{"compound": "BiSbTe₃", "space_group": "Cm, monoclinic", "method": "PET-OMat-S+D3(BJ) (machine-learned potential)", "energy relative to the Cm order with 41% unlike pairs [meV/atom]": 1.777}